| Formula | Space group | Method | Static εr |
|---|---|---|---|
| cubic caesium hexafluorosilicate | Fm-3m, no. 225 | GGA-PBEsol | 6 |